a free-standing (010) slab of polar orthorhombic (Pca21) ZrO$_{2}$ with 7 cation layers (c as the polar axis, unpassivated) was studied in r2SCAN+rVV10 (remark: not checked against measurements), where its mean cation Bader charge in cation layer 1 (counted from the face with the higher vacuum level) equals 2.60 e, its mean cation Bader charge in cation layer 2 (counted from the face with the higher vacuum level) equals 2.67 e, its mean cation Bader charge in cation layer 3 (counted from the face with the higher vacuum level) equals 2.67 e, its mean cation Bader charge in cation layer 4 (counted from the face with the higher vacuum level) equals 2.68 e, its mean cation Bader charge in cation layer 5 (counted from the face with the higher vacuum level) equals 2.68 e and its mean cation Bader charge in cation layer 6 (counted from the face with the higher vacuum level) equals 2.67 e.
a free-standing (001) slab of tetragonal (P42/nmc) HfO$_{2}$ with 6 cation layers (O exchanged for NH on both surfaces at 2 per 25 Å² each, indexed to lattice parameters 3.6, 3.6 and 5.2 Å) was studied in r2SCAN+rVV10 (remark: not checked against measurements; it may have no barrier to the lower form; only metastable), where its mean cation Bader charge in cation layer 1 (counted from the surface, mean of both faces) equals 2.52 e, its mean cation Bader charge in cation layer 2 (counted from the surface, mean of both faces) equals 2.66 e and its mean cation Bader charge in cation layer 3 (counted from the surface, mean of both faces) equals 2.67 e.
Within r2SCAN+rVV10, a free-standing (111) film of 8 cation layers cut from monoclinic (P21/c) Hf0.5Zr0.5O2 (Hf and Zr in alternate planes, in-plane lattice relaxed, with areas as cut, bare) (remark: not checked against measurements) is found to have a mean cation Bader charge in cation layer 1 (counted from the face with the higher vacuum level) of 2.63 e, a mean cation Bader charge in cation layer 2 (counted from the face with the higher vacuum level) of 2.66 e, a mean cation Bader charge in cation layer 3 (counted from the face with the higher vacuum level) of 2.66 e, a mean cation Bader charge in cation layer 4 (counted from the face with the higher vacuum level) of 2.66 e, a mean cation Bader charge in cation layer 5 (counted from the face with the higher vacuum level) of 2.66 e and a mean cation Bader charge in cation layer 6 (counted from the face with the higher vacuum level) of 2.66 e.